rhombohedral Zn₂AuMg₄Ba (space group R3̄m); r2SCAN meta-GGA; Fermi-level DOS projected onto Ba 5d orbitals (per eV per Ba atom): 1.32; Fermi-level DOS projected onto Au 5d orbitals (per eV per Au atom): 0.034; Fermi-level DOS projected onto Zn 3d orbitals (per eV per Zn atom): 0.004